At the r2SCAN+rVV10 level, Cs₃Te₂S (P6̄2m) shows a distance between nearest sulfur atoms of 2.12 Å, a distance between nearest tellurium atoms of 2.79 Å and a nearest-neighbour bond length d(Cs–S) of 3.46 Å.
At the r2SCAN meta-GGA level, Hf₂WAu (P4/mmm) shows a nearest-neighbour bond length d(Hf–W) of 2.85 Å and a nearest-neighbour bond length d(Hf–Au) of 2.96 Å.
According to r2SCAN meta-GGA, MnNi₁₄Ir (Amm2) has a distance between nearest nickel atoms of 2.45 Å, a nearest-neighbour bond length d(Mn–Ni) of 2.49 Å and a nearest-neighbour bond length d(Ni–Ir) of 2.49 Å.
At the r2SCAN meta-GGA level, MgFeAs (P4/nmm) shows a nearest-neighbour bond length d(Fe–As) of 2.56 Å and a nearest-neighbour bond length d(Mg–As) of 2.70 Å.
According to r2SCAN meta-GGA, Sr₅(O₂)(PO₄)₃ (P6₃/m) has a distance between nearest oxygen atoms of 1.32 Å, a nearest-neighbour bond length d(P–O) of 1.54 Å and a nearest-neighbour bond length d(Sr–O) of 2.47 Å.
At the r2SCAN meta-GGA level, V4Ni5 (I4/mmm) shows a distance between nearest nickel atoms of 2.48 Å and a nearest-neighbour bond length d(V–Ni) of 2.48 Å.
At the r2SCAN meta-GGA level, Mn3Ga2Al2 (C2/m) shows a nearest-neighbour bond length d(Mn–Ga) of 2.62 Å and a nearest-neighbour bond length d(Mn–Al) of 2.64 Å.
At the r2SCAN meta-GGA level, BaPdZnSn₂ (P4/nmm) shows a nearest-neighbour bond length d(Pd–Sn) of 2.72 Å, a nearest-neighbour bond length d(Zn–Sn) of 2.81 Å and a nearest-neighbour bond length d(Ba–Sn) of 3.56 Å.